{"compound": "AlCOSc", "space_group": "P6₃mc, #186", "method": "hybrid DFT (HSE06)", "calculated band gap [eV]": 2.20}
{"compound": "LiN₃Sn₂", "space_group": "Cmc2₁, #36", "method": "DFT (r2SCAN)", "magnetic moment per atom [μB per atom]": 0.00}